At the HSE06 ΔSCF level, an O atom (bonded to 2 Si at 1.62 to 1.68 Å with an angle of 129°; 2.1 Å from the defect's centre; 5.3 Å into the amorphous Si4O5N2 from the other interface) at a Si dangling bond (backed by two N and one O) with added Cl (charge 0; 4.2 Å into the amorphous Si4O5N2 from the interface) in a stack of Si4O5N2/Si(001) (remark: atoms' shifts narrowly missed their lab check; one small model of the interface) shows a defect-induced shift in the O 1s binding energy of the same atom of 0.27 eV.